Simulation summary

At the r2SCAN+rVV10 level, wurtzite ZnO with 50% Mg on the cation sublattice, the Mg atoms filling neighboring basal planes in turn (stress-free, Zn24Mg24O48 cell, uniform polarization reversal through the layered hexagonal structure) (remark: this method missed its lab check; real films switch at far lower fields) shows an intrinsic coercive field from the path's steepest slope (forward) of 9.5 MV/cm and an intrinsic coercive field from the path's steepest slope (backward) of 9.5 MV/cm.
At the r²SCAN level, the carbon-carbon pair (C_Si–C_O) in quartz (SiO2) in P3221 (charge +2, C1 symmetry, local vibrational mode: the highest of 4) (remark: its lab check passed, but had no case like this) shows a harmonic wavenumber of 1623 cm-1 and a harmonic wavenumber (¹³C in place of ¹²C at both of the defect's C) of 1581 cm-1.
According to PBEsol on HSE06 geometries, the vacancy-nitrogen pair (V_Zn–N_O) in wurtzite ZnO (charge +1, spin 1, about C1 symmetry, nucleus: Zn with 3 O at 1.93 to 1.96 Å and 1 N at 2.19 Å, 2.19 Å from the atom with the most spin) (remark: the isotropic part lacks core polarization) has an isotropic ⁶⁷Zn hyperfine coupling a of 24.7 MHz and an axial ⁶⁷Zn hyperfine coupling b (A∥ = a + 2b) of 2.84 MHz.
According to r2SCAN+rVV10, lutetium-doped wurtzite Al0.67Sc0.33N (2.08% of cation sites) (stress-free, one quasi-random Al31Sc16LuN48 cell) has an effective coordination number of Al of 4.0, a mean bond length of Al of 1.909 Å, an effective coordination number of Sc of 4.0, a mean bond length of Sc of 2.075 Å, an effective coordination number of Lu of 4.0 and a mean bond length of Lu of 2.138 Å.
At the PBE0-D3(BJ) level, the gas-phase reaction AlMe2Cl(OH2) → AlMe2Cl + H2O shows a Al-O distance to the leaving ligand in the reactant of 2.018 Å, a total Wiberg-Mayer bond order to the leaving ligand of 0.32, a relaxed force constant of the bond that breaks of 85 N/m, a Bader charge on the leaving ligand in the reactant of -0.01 e and an electronic dissociation energy to unrelaxed fragments of 105 kJ/mol.
According to r²SCAN, a substitutional boron impurity at the barium site in rhombohedral BaTiO3 has a unpaired electrons (charge +1) of 0.0 and a unpaired electrons (charge 0) of 1.
According to rev-vdW-DF2//r2SCAN+rVV10, restructured amorphous InGaZnO4 bearing OH groups, of which 0.9 per nm² have been replaced with bromine (1.16 nm² cell) (remark: one patch of a glass that a learned potential made) has a shift of the vacuum level from the unmodified surface (against the potential deep in the slab) of 0.48 eV.
According to HSE06 on r2SCAN geometries, an In atom (with a share of the trapped electrons; neighbours O at 2.06, 2.09 and 2.24 Å; nearest metal Ga at 2.66 Å; 3.84 Å from the defect) at an O vacancy holding one H (charge -1; as H on metal; the missing O was bonded to 2 In and 1 Ga; nearest metals Ga at 1.7 Å, In at 2.1 Å, Zn at 2.7 Å, In at 3.4 Å and Zn at 3.5 Å) in amorphous In-Ga-Zn oxide (In:Ga:Zn = 4:2:3) (remark: such values missed their lab check, which had only other elements; a learned potential made the glass; it may ionize in a larger cell; metals trap two of the electrons, and in HSE06 such forms are almost never as stable as charge +1; includes a lasting rearrangement of the glass; the sign means little, as η is near 1) has a quadrupole coupling C_Q of ¹¹⁵In of -307 MHz and a field-gradient asymmetry η of 0.88.
At the RPBE at r2SCAN's lattice level, Ge on Si's site next to Si on N's site in β-Si3N4 in P63/m (charge +3, Cs symmetry) shows a bond length Si-N (the shortest at the defect) of 1.671 Å.
According to rev-vdW-DF2, MoF3 adsorbed on Mo(111) has a shortest bond from adsorbate Mo to surface Mo of 2.47 Å, a shortest bond from adsorbate F to surface Mo of 2.05 Å and a longest Mo-F bond length within the adsorbate of 2.18 Å.
At the ωB97M-V without VV10//ωB97X-D3(BJ) level, gaseous TaMe4 (name: tetramethyltantalum) (remark: not checked against measurements; a structure keeps a stray imaginary mode) shows a mean static electronic polarizability of 15.1 Å³.
According to ωB97M-V//ωB97X-D3(BJ), the gas-phase dissociative ionization e⁻ + ZnEt(nPr) → ZnEt + nPr⁺ (rearranged) + 2 e⁻ (remark: not checked against measurements) has a thermochemical threshold energy at 0 K of 9.95 eV.
According to RPBE//rev-vdW-DF2, the reaction Ru(CH2C(CH)CH2)(cymene)* → Ru(cymene)* + CH2C(CH)CH2* on Ru(0001) (cymene: p-cymene) (remark: this method puts whole depositions too far uphill) has a reaction energy (each species adsorbed separately) of -0.07 eV.
According to one-shot HSE06 on r2SCAN+rVV10 orbitals and geometries, a slab model of the tetragonal HfO2 (101) surface (P42/nmc, free-standing, 5 cation layers) (indexed on a 3.6 × 3.6 × 5.2 Å cell, with 4 HF taken up on each face per 45 Å² cell) (remark: not checked against measurements; it may have no barrier to the lower form; sensitive to the arrangement of H; only metastable; the k-mesh can miss a band edge) has an electron affinity (from the bulk band edge, face with the higher vacuum level) of 1.02 eV and an electron affinity (from the bulk band edge, face with the lower vacuum level) of 0.97 eV.
According to DD-r2SCAN, the fluorine-aluminum pair (F_O–Al_Sn) in rutile SnO2 (in its lowest form at each charge) (remark: not checked against measurements) has a relaxation volume (charge 0) of -6.7 Å³, a slope of the formation energy with tensile biaxial strain in the (001) plane (charge 0) of 78 meV/% and a slope of the formation energy with tensile strain under uniaxial stress along [100] (charge 0) of 16 meV/%.
According to HSE06, Ga_Te point defect in suspended monolayer GaTe (remark: such values missed their lab check) has a transition level above valence band (+1/0) of 0.27 eV, a transition level below conduction band (+1/0) of 1.91 eV, a transition level relative to the vacuum level (+1/0) of -5.46 eV, a transition level above valence band (0/-1) of 1.04 eV, a transition level below conduction band (0/-1) of 1.14 eV and a transition level relative to the vacuum level (0/-1) of -4.69 eV.
At the r2SCAN+rVV10 level, trimethylchlorosilane adsorbed on clean NiAl(110) (coverage 1.08 per nm², intact) (remark: this method missed its lab check) shows an adsorption energy (negative if bound) of -0.43 eV.
According to ωB97X-D3(BJ), the transition state for the protolysis reaction IrF6 + HN(CH3)2 → Ir(N(CH3)2)F5 + HF in the gas phase (quartet path) has a magnitude of the imaginary frequency of 234 cm-1, a total Hirshfeld charge on the first reactant's atoms of -0.38 e and a net spin population on the first reactant's atoms of 2.06.
At the optB88-vdW//rev-vdW-DF2 level, the reaction CO* → C* + O* on Ni/Si-terminated NiSi(111) (remark: the same calculation in rev-vdW-DF2 missed its lab check) shows an activation barrier from the adsorbed reactant of 0.95 eV and an energy of the transition state relative to the gas-phase reactant of -0.04 eV.
At the PBE0-D3(BJ)//ωB97X-D3(BJ) level, SnCl2 + BH3 → SnHCl + BH2Cl (gas-phase ligand exchange) (remark: not checked against measurements) shows a reaction enthalpy at 298 K of 47.3 kJ/mol.
At the ωB97M-V//ωB97X-D3(BJ) level, gaseous SeH(OMe) (name: hydrido(methoxo)selenium) (remark: not checked against measurements; spin-contaminated) shows an anion vertical detachment energy of 2.16 eV.
At the ωB97M-V/C-PCM//B3LYP-D4 level, the reaction HF + Sn(OH)3(OGa(OH)2(H2O)) → GaF(OH)2(H2O) + Sn(OH)4 in aqueous solution (undissociated molecules at 1 mol/L in pure water, no explicit solvent) (remark: checked against only a few measurements) shows a Gibbs energy of reaction at 25 °C of -36.1 kJ/mol.
According to ωB97M-V//ωB97X-D3(BJ), gaseous PtF2 (name: platinum difluoride) has a Pt 5d share of the orbital emptied by vertical ionization of 47 %, a Pt 6s share of the orbital emptied by vertical ionization of 40 %, a F 2p share of the orbital emptied by vertical ionization of 10 % and a root-mean-square radius of the orbital emptied by vertical ionization of 1.3 Å.
At the HSE06 level, substitutional nickel in diamond cubic Si in Fd-3m (charge +1, spin 1/2, about C3v symmetry, nucleus: Si with 1 Ni at 2.28 Å and 3 Si at 2.36 Å, 2.28 Å from the atom with the most spin) (remark: sensitive to the k-mesh; the isotropic part lacks core polarization) shows an isotropic ²⁹Si hyperfine coupling a of -117 MHz and an axial ²⁹Si hyperfine coupling b (A∥ = a + 2b) of -30.3 MHz.